Calculations on SiO2 (P42/mnm) (rutile-type structure, in tension along [100], other stresses relaxed) with r²SCAN (remark: not checked against measurements; in r2SCAN an instability sets in before the peak) yield an ε_eng at peak tensile stress of 20 %. With r²SCAN, we obtain for GaSb (F-43m) (in tension along [211], other stresses relaxed) (remark: not checked against measurements) an ε_eng at peak tensile stress of 19.1 %. With GGA-PBEsol, we obtain for hexagonal silicon carbide (P6_3mc) (6H phase, stretched in the [2-1-10] direction, transverse and shear stresses relaxed) (remark: not checked against measurements) an ε_eng at peak tensile stress of 30 %. With GGA-PBEsol, we obtain for ZrC (Fm-3m) (in tension along [100], other stresses relaxed) (remark: not checked against measurements; in r2SCAN an instability sets in before the peak) an ε_eng at peak tensile stress of 20 %. With RPBE, we obtain for CdTe (F-43m) (in tension along [211], other stresses relaxed) (remark: not checked against measurements) an ε_eng at peak tensile stress of 15.7 %. Calculations on cubic hafnium carbide (Fm-3m) (under uniaxial tension along [111], all other stress components relaxed) with GGA-PBEsol (remark: not checked against measurements; in r2SCAN an instability sets in before the peak) yield an ε_eng at peak tensile stress of 35 %.